DFT results

| Formula | Space group | System | Method | Substitution energy [eV] |
|---|---|---|---|---|
| NiRhScSi3 | C2/m, No. 12 | Sn_Si center (3-fold site), 1 of 24 replaced | PET-OMat-S (machine-learned potential) | 0.89 |